Calculated properties

## NaCu3HfTiO6 [P6322]
DFT-r2SCAN results
V/N: 13 A^3/atom

## HfAl3 [I4/mmm]
DFT-r2SCAN results
theoretical band gap E_g: 0.0 eV

## TiO(SeO3) [Pc]
DFT-r2SCAN results
electronic dielectric permittivity ε_el (r2SCAN meta-GGA): 4.68

## CuHgCd2AlTe5 [P1]
r2SCAN+rVV10 results
magnetization M: 0.0 μB/atom

## ordered Sn0.5Ge0.5Te [P2_1/m]
r2SCAN+rVV10 results
r2SCAN-BTE phonon thermal conductivity at room temperature, maximised over all directions: 2.95 W m⁻¹ K⁻¹

## Ba13GeO14 [P2_1/m], gap: HSE06, wavelength: 589, thickness: 500
DFT-r2SCAN results
theoretical Kane energy parameter of the lowest vertical band-to-band transition: 3.01 eV

## B8 magnesium telluride
r2SCAN+rVV10 results
ΔH_f: -1.0 eV/atom
expt.: MgTe (phase not stated): formation enthalpy = -1.08 eV/atom (298 K)

## nickel dioxide [C2/m]
r2SCAN+U+rVV10 results
ΔH_f: -0.6 eV/atom

## CsSbO3 [C2/m]
PBE0 results
theoretical band gap E_g: 4.3 eV

## MgHfAuB3 [P-3m1]
DFT-r2SCAN results
V/N: 12 A^3/atom

## ZrRhSn [P-62c]
DFT-r2SCAN results
r2SCAN superconducting coherence length in the clean limit: 264 nm
clean-limit London penetration depth (r2SCAN): 120 nm
twice the first moment of the Eliashberg function α²F(ω) in r2SCAN: 98 meV²
logarithmic moment ω_log of the Eliashberg spectral function at the r2SCAN level: 11.9 meV

## Ni4Be8Si [I4/m]
DFT-r2SCAN results
theoretical density: 4.89 g/cm³
signed distance to the hull of all other phases (positive above): 11 meV/atom
energy of cohesion: 4.47 eV/atom
Fermi-level density of states: 0.21 per eV per atom

## LiWSbO6 [Pbcn]
DFT-r2SCAN results
magnetization M: 0.0 μB/atom

## PbNd3MgSb3O14 [R-3m]
DFT-r2SCAN results
ΔH_f: -2.5 eV/atom

## RbLu7Ga6Si2O24 [C2]
r2SCANh results
V/N: 14 A^3/atom

## Co3BeSi4 [P4/mmm]
DFT-PBEsol results
theoretical density: 5.48 g/cm³
signed distance to the hull of all other phases (positive above): 89 meV/atom
Fermi-level density of states: 0.54 per eV per atom

## Sn2Ge [P43212]
DFT-r2SCAN results
V/N: 28 A^3/atom

## CuHgZnGaSeS3 [P1], bands: hse06, direction: fastest, kelvin: 300, field: 100, length: 50
ensemble Monte Carlo (on r2SCAN's valleys corrected by HSE06) results
peak electron drift velocity: 1.74 10⁷ cm/s
field required for 90% of maximum electron velocity: 25 kV/cm
electric field at peak electron drift velocity: 34 kV/cm
electron drift velocity reduction from E_peak to 2E_peak: 26 %
v_drift (electrons, F = 100 kV/cm): 1.05 10⁷ cm/s
average carrier energy for electrons under a 100 kV/cm applied field: 0.792 eV

## Na2HgGeS4 [Pmn21]
G₀W₀@r2SCAN results
electron lifetime τ(E_c + 15 eV) from G_0W_0: 0.77 fs

## RbKHfTaON3 [Pbca], elements: electronegative
DFT-r2SCAN results
energy of the cheapest swap of the two most electronegative elements: 0.36 eV

## KTe2 [Imm2]
r2SCAN+rVV10 results
theoretical density: 4.30 g/cm³
signed distance to the hull of all other phases (positive above): 48 meV/atom
energy of cohesion: 2.63 eV/atom
Fermi-level density of states: 0.24 per eV per atom

## Li2AuTaTe4 [Pma2]
DFT-r2SCAN results
κ_ph,a (300 K, r2SCAN BTE): 1.13 W m⁻¹ K⁻¹
r2SCAN lattice thermal conductivity κ_L in the b direction at room temperature from the phonon Boltzmann equation: 0.87 W m⁻¹ K⁻¹
κ_ph ∥ c (300 K, BTE, r2SCAN): 0.81 W m⁻¹ K⁻¹
phonon mean-free-path at a normalised accumulated thermal conductivity of 0.5 at room temperature (Peierls–Boltzmann equation, r²SCAN): 72.8 nm
direction-averaged phonon thermal conductivity of the isotopically pure crystal at room temperature from the Boltzmann transport equation with r2SCAN: 0.94 W m⁻¹ K⁻¹
four-phonon contribution to the total scattering rate of heat-carrying phonons at room temperature (r2SCAN): 32 %

## Ta3NbV6Ge2 [P3m1]
DFT-r2SCAN results
room-temperature resistivity: 109 μΩ cm

## CaMg3Cu20CdZn15 [R3m], wavelength: 633, thickness: 10
DFT-r2SCAN results
minimum ħω_p over polarizations: 5.42 eV
intermediate-to-maximum principal plasma frequency ratio: 1
reflectance R at λ = 633 nm: 74 %
−ε′/ε″ (633 nm): 1.54
color coordinate L*: 81
colour coordinate a*: 9

## Mg5Sn3(CN2)2N6 [R-3m]
mBJ results
theoretical mBJ band gap: 3.34 eV

## NaLi3Cu2Sn2 [P-4m2]
DFT-r2SCAN results
ΔR between polarizations at 633 nm: 3 points
color coordinate difference a* − b*: 81

## Sc2CuZn [Fm-3m], (331) surface
r2SCAN+rVV10 results
surface energy γ: 1.7 J/m²

## FeCo2Ni3Pt3 [Imm2], (310) surface
DFT-r2SCAN results
surface energy γ: 1.9 J/m²

## ordered ZnTe0.5Se0.5 [I-42d]
HSE06+D3 results
theoretical band gap E_g: 2.4 eV
expt.: ZnTe0.5Se0.5 (alloy, F-43m): band gap = 2.3 eV

## Fe3GaAl [R-3m]
DFT-r2SCAN results
theoretical density: 6.43 g/cm³
signed distance to the hull of all other phases (positive above): 110 meV/atom
energy of cohesion: 4.16 eV/atom
Fermi-level density of states: 0.47 per eV per atom

## Ca4CoHf6Ti5O27F [P1]
r2SCAN+rVV10 results
ΔH_f: -3.5 eV/atom

## MgIr8Al7 [R-3m]
the bands' velocities (r2SCAN, with PBEsol's spin-orbit correction) results
intraband plasma energy at the r2SCAN level: 4.17 eV